{"compound": "HgInAlTe4", "space_group": "I-4", "method": "SCAN", "reciprocal of the direction-averaged inverse hole effective mass [m_0]": 0.208}
{"compound": "ordered Sn0.5Ge0.5S", "space_group": "Cm", "method": "r2SCAN", "remark": "doubtful: it relaxed to a cell whose proportions differ from the given one's by over 8%", "reciprocal of the direction-averaged inverse hole effective mass [m_0]": 0.387}
{"compound": "ZrSe2Cl2", "space_group": "P-1", "method": "HLE17", "remark": "doubtful", "reciprocal of the direction-averaged inverse hole effective mass [m_0]": 3.174}
{"compound": "LiAgAl2TeSe3", "space_group": "Cm", "method": "BEEF-vdW", "remark": "doubtful", "reciprocal of the direction-averaged inverse hole effective mass [m_0]": 0.730}
{"compound": "LiHfPdGa", "space_group": "F-43m", "method": "WC", "reciprocal of the direction-averaged inverse hole effective mass [m_0]": 0.560}
{"compound": "ordered Sr0.8Ba0.2S", "space_group": "I4/mmm", "method": "mBEEF", "reciprocal of the direction-averaged inverse hole effective mass [m_0]": 0.652}
{"compound": "CdAgRhH6", "space_group": "F-43m", "method": "LMBJ", "reciprocal of the direction-averaged inverse hole effective mass [m_0]": 1.108}
{"compound": "Li3H3P2", "space_group": "Pm", "method": "PBEsol", "reciprocal of the direction-averaged inverse hole effective mass [m_0]": 0.598}
{"compound": "Cs3F2Cl", "space_group": "P-3m1", "method": "r2SCAN", "remark": "doubtful", "reciprocal of the direction-averaged inverse hole effective mass [m_0]": 4.280}
{"compound": "YAgTeSe", "space_group": "Cmm2", "method": "PBEsol+SOC", "reciprocal of the direction-averaged inverse hole effective mass [m_0]": 0.465}
{"compound": "In2Al3P5", "space_group": "I-4m2", "method": "r2SCAN", "reciprocal of the direction-averaged inverse hole effective mass [m_0]": 0.305, "Voigt–Reuss–Hill shear modulus [GPa]": 43.91, "polycrystalline Young's modulus (Hill) [GPa]": 111.8, "elastic stiffness c11 [GPa]": 150.7, "elastic stiffness c12 [GPa]": 34.19}
{"compound": "CdGa4Sb4S", "space_group": "R3m", "method": "r2SCAN", "reciprocal of the direction-averaged inverse hole effective mass [m_0]": 0.078}